Simulation summary

Crystal  Space group  System  Method  Remark  Result
Hf5Zn2Ga  #139  -  LDA  -  density of states within about 0.4 eV of the Fermi energy 0.810 states/eV per atom
VSe2  #64  2D slab, thickness 1 layer  rVV10  -  magnetization M 0.33 μB/atom
LaIrPtSi2  #129  -  PBEsol  without LO-TO splitting  highest Γ-point phonon frequency 418 cm-1
(1 0 0)-oriented PdAu2Al6 surface  #71  4.2 Å thick layer  HSE06  doubtful: it includes the strain energy of another functional's geometry  specific surface energy 1.27 J m-2
(11-20)-oriented BaRuPtO6 surface  #149  5.3 Å thick layer  r2SCAN  -  average nearest-neighbour interatomic distance 1.892 Å; slab thickness d between the centres of the outermost atoms 4.051 Å; smallest interatomic separation 1.729 Å
Y2Pt6P  R-3m  (0001) surface, 11.3 Å film  r2SCAN  -  average nearest-neighbour interatomic distance 2.480 Å; slab thickness d between the centres of the outermost atoms 8.976 Å; smallest interatomic separation 2.346 Å
lanthanum orthoferrite (LaFeO3)  -  Zr substitutional on La, 1-in-8 replacement  HSE06  doubtful: the cell isn't fully relaxed  density of states within about 0.4 eV of the Fermi energy 0.056 states/eV per atom; spin polarization near EF -100 %; total spin moment per cell 39 Bohr magnetons; maximum spin magnetic moment on a single atom 4.162 Bohr magnetons
K4OBr2  I4/mmm  neutral K interstitial, 35-atom cell, from the pure elements  SevenNet-0+D3(BJ) (machine-learned potential)  -  E_form 0.06 eV
Ti4Nb2CN5  C2/m  (100) surface, 13.6 Å film  r2SCAN+D3(BJ)  doubtful: it includes the strain energy of another functional's geometry  specific surface energy 3.21 J m-2
AgBiSF2  Cmcm  (100) surface, 7.6 Å film  PBEsol  -  EA 3.54 eV
(1 0 0)-oriented LaScAl2O6 surface  #44  10.6 Å thick layer  PBEsol  doubtful: the cells may differ in a second way, such as a distortion that only some of them made, so their differences needn't come from the stated change  ionization potential 5.65 eV
Ti6Al2O  #225  neutral Ti vacancy, 36 atoms per supercell, pure elements as reference  SCAN+rVV10  doubtful: it includes the strain energy of another functional's geometry  E_form 2.65 eV
CdZn2HgSe4  I-4  -  PBEsol  -  direction-averaged hole mass mh (harmonic mean) 0.103 mₑ; VRH shear modulus G 20.87 GPa; E_VRH 55.94 GPa; ω_max(Γ) of the simulation cell 219.3 cm-1; E_mix (ref. CdHg3Se4 and CdZn3Se4, both I-42m) 0.730 meV per atom; Poisson's ratio from the Hill-averaged bulk and shear moduli 0.340
(11-20)-oriented LaRuCo2 surface  #160  4.1 Å thick layer  r2SCAN  -  magnetization M 1.04 μB/atom
Rb2CdZn2O4  #12  -  PBEsol  -  volume per atom 15.8 A^3/atom
GdCuO2  -  (11-20) slab, thickness ≈ 7 Å, indices referred to the ordered cell, Co substituted for the outermost Gd  r2SCAN  -  magnetization M 1.38 μB/atom